DFT results

- cubic BAs, complex of an As-on-B antisite defect and a C atom occupying an As lattice site, charge -1, C3v symmetry, atom: the defect's C, with 3 B and 1 As as neighbours: r2SCAN meta-GGA (remark: the cell may be too small; may depend on the cell's size and k-points) on-site force constant along the stiffest axis (all other atoms fixed) 21.9 eV/Å², intermediate principal value of the onsite force-constant tensor Φii (all other atoms clamped) 21.8 eV/Å², on-site force constant along the softest direction (all other atoms fixed) 8.50 eV/Å²
- Ge/Mo(100) (single adatom): DFT (PBEsol) nearest-neighbour distance to Mo at the saddle point for the most facile hop 2.48 angstrom, height above the topmost atom of the clean surface at the saddle point of the lowest-barrier hop 1.82 angstrom, net atomic charge from Bader analysis at the saddle of the easiest hop -0.29 e, magnitude of the adatom's Hirshfeld spin moment at the transition state of the lowest-barrier hop 0.00 μ_B
- the aqueous cleavage of the Si-C bond of SiF3-CH2NH2 (a cluster model of a low-k film, as made or after a plasma) by F⁻, 3 further explicit waters, etchant at 1 mol/L, associative path: PBE0-D3(BJ)/SMD//B3LYP-D4 (remark: this method missed its lab check) overall free-energy barrier ΔG‡ (25 °C, largest climb from the reactants or any earlier minimum) 120.0 kJ mol⁻¹, log10 of the reaction rate per bond in 1/s from the Eyring equation at 25 °C with 1 M etchant -8.2
- Nb3Al [Pm-3n, No. 223], freestanding [100]-oriented nanowire, 1.02 nm in diameter,, 24 atoms per unit cell, composition Al6Nb18: r2SCAN meta-GGA (remark: not checked against measurements; magnetic here, unlike the bulk, perhaps spuriously) per-atom excess energy E_exc vs. bulk (0 K) 1.047 eV atom⁻¹, excess energy per unit nominal surface area at 0 K 2.42 J/m^2
- bare Ir(111), band of the symmetric Mo-O stretch of O bonded to Ir and Mo (one mode per cell) at the reacting site before the step MoO2Cl* → MoO2* + Cl* (earlier: MoO2Cl2 dissociates at its bond to Cl), 1.0 nm² cell: DFT (PBEsol) (remark: such values missed their lab check in r2SCAN+rVV10) ω_harm 797 cm^-1
- single interstitial Al atom in a-HfAl2O5, q = +3 e, Fermi level in mid-gap, arithmetic mean over the global-minimum sites of the cells: DD-PBE0 on r2SCAN geometries (remark: not checked against measurements; a learned potential made the glass; the glass settled further in some cells) solution energy relative to a free Al atom -7.59 eV
- TiSi(210) slab with one Sc atom substituted at the Ti site 0.8 Å below its Si/Ti-terminated surface, axes b < c < a: rev-vdW-DF2 (remark: this method missed its lab check on pure metals) substitutional energy of Sc at the Ti site (μ_Sc and μ_Ti from the pure solids) -0.04 eV, segregation energy relative to the equivalent site 5.1 Å below the surface (negative if this site is favored) -0.22 eV
- In-Ga-Zn oxide (amorphous, 3:1:1 metal atomic ratio), Ga atom (bonded to 4 O; 2.87 Å from the defect) at interstitial H (charge -1; as H on metal; nearest metals In at 1.9 Å, In at 2.0 Å, Zn at 2.7 Å, Ga at 2.9 Å and In at 3.4 Å): r2SCAN meta-GGA (remark: such values missed their lab check; a learned potential made the glass; usually not the lowest form at this charge) gallium-71 quadrupolar coupling C_Q -19.7 MHz, asymmetry parameter of the nuclear quadrupole interaction 0.75
- ordered In0.5Al0.5P [P-4m2, No. 115], Ar in an interstitial position: DD-RSH-CAM (remark: the carriers may be the host's own; a lower state may be missing; this method missed its lab check) (2+/0) transition level above the valence band 0.62 eV, (2+/0) transition level below the conduction band 1.76 eV
- NiSi [Pnma, No. 62], pair of substitutional As on the Si site and off-centre substitutional C on the Ni site, MnP-type structure, 96-site supercell, pair separation 3.09 Å, lattice-site separation 2.39 Å, no shared host neighbors, C coordinated by 4 Si and 1 Ni: PBEsol on rescaled r2SCAN geometries (remark: not checked against measurements; may include binding to the vacancy beside C; the interaction reaches far, so further shells and periodic images may matter) Eb (positive if bound) 0.254 eV
- a-Ga-Zn-O (cation ratio Ga:Zn = 5:1), O atom (neighbours Ga at 1.79 Å (which has 4 O), Zn at 1.96 Å (4 O), Zn at 1.99 Å (4 O), Zn at 2.38 Å (5 O)), no defects, quench #6, broadening = 1 eV, energy calibrated to expt. ZnO peak: r2SCAN with half a core hole (remark: such values missed their lab check; a learned potential made the glass) oxygen K-edge XAS onset (0.25 Mb cross-section threshold) 532.31 eV, intensity-weighted mean energy of the O K-edge absorption (528–548 eV) 538.94 eV, oxygen K-edge absorption peak energy (1st of 2 peaks) 535.5 eV, energy position of oxygen K-edge XANES peak 2 of 2 538.0 eV
- a-In-Ga-O (cation ratio In:Ga = 1:1), O atom (bonded to 1 In and 2 Ga; 2.24 Å from the defect) at an O vacancy (charge +2; the missing O was bonded to 3 In and 1 Ga; nearest metals In at 2.4 Å, In at 2.5 Å, Ga at 2.7 Å, In at 2.7 Å and Ga at 3.2 Å): LAK on r2SCAN geometries (remark: such values missed their lab check; a learned potential made the glass; the structure isn't a minimum in HSE06) ¹⁷O NMR quadrupolar coupling parameter C_Q 4.45 MHz